{"compound": "bixbyite-phase In2O3(111) after hydroxylation, with 3.4 OH/nm² in bridging positions", "system": "surface In atom (bonded to 5 O, and to S of the adsorbate; 1.4 Å below the adsorbate-free surface's top heavy atom; one of 2 alike) beside the adsorbed product of the step OH* + EtSH → SEt* + H2O, coverage 0.56 per nm²", "method": "r2SCAN ΔSCF on r2SCAN+rVV10 geometries", "remark": "its lab check passed, but had no case like this; the product may have lower forms", "EB(In 3d5/2) − EB(substrate In 3d5/2) [eV]": 0.14, "In 3d5/2 initial-state shift vs. the substrate line [eV]": 0.19, "In 3d5/2 XPS shift due to final-state effects, measured from the substrate's own peak [eV]": -0.05}
{"compound": "bare amorphous InGaZnO4", "system": "surface In atom (bonded to 4 O, and to Cl of the adsorbate; 1.2 Å below the adsorbate-free surface's top heavy atom) beside intact adsorbed TiCl4, coverage 0.86 per nm²", "method": "r2SCAN ΔSCF on r2SCAN+rVV10 geometries", "remark": "its lab check passed, but had no case like this; one small patch, and a learned potential made the glass", "EB(In 3d5/2) − EB(substrate In 3d5/2) [eV]": 0.35, "In 3d5/2 initial-state shift vs. the substrate line [eV]": 0.32, "In 3d5/2 XPS shift due to final-state effects, measured from the substrate's own peak [eV]": 0.03}